First-principles data

DFT (r2SCAN) gives tetragonal NbMoZn4Ga2 (P4/mmm) a formation enthalpy of -0.2 eV atom⁻¹.